{"formula": "N impurity at the Σ9 (221)[1-10] symmetric tilt grain boundary in face-centered cubic Rh", "case": "areal solute density 1/0.87 nm⁻²", "xc": "r2SCAN", "remark": "not checked against measurements; the host has moments that may be an artifact", "interstitial-solute surface segregation energy, bulk Rh reference, as-cleaved solute position (negative for favorable segregation) [eV]": -2.09}